Calculated properties

Task: estimate the GGA-PBEsol result for the band of the bend of OH bonded to Si (mixed with the Si-O stretch of OH bonded to Si; 3 modes per cell) at the reacting site after the step O-HfCl3* + O → O-HfOCl2* + Cl (earlier: HfCl4 binds at O-H and loses Cl as HCl) on hydroxylated α-cristobalite SiO₂(101) (single silanols, 4.9 OH/nm²) (supercell cross-section 1.6 nm²) (remark: such values missed their lab check in r2SCAN+rVV10; the product may have lower forms).
Answer: intensity-weighted average harmonic wavenumber 908 cm⁻¹